DFT results

At the isotropic Eliashberg theory in PBEsol level, Al3NiZr2 (R-3m) shows an isotropic Eliashberg Tc of 0.4 K.

According to isotropic Eliashberg theory in PBEsol, Chevrel phase LuMo6S8 has an isotropic Eliashberg Tc of 1.8 K. Measurements on LuMo6S8 (R-3) find a superconducting temperature of 2 K (Chevrel phase, rhombohedral).